orthorhombic Cu<sub>2</sub>GaAlS<sub>4</sub> (Fmm2, orthorhombic) by HLE16 => median photon energy of the optical transitions 7.080 eV
triclinic Be<sub>4</sub>Si<sub>4</sub>SbNAs<sub>6</sub> (P1, triclinic) by MS-PBEl => median photon energy of the optical transitions 4.545 eV
orthorhombic BaAl<sub>4</sub>O<sub>7</sub> (Pmn2<sub>1</sub>, orthorhombic) by r2SCAN => median photon energy of the optical transitions 12.06 eV
monoclinic CaAgAuSiS<sub>4</sub> (C2, monoclinic) by LDA => median photon energy of the optical transitions 5.021 eV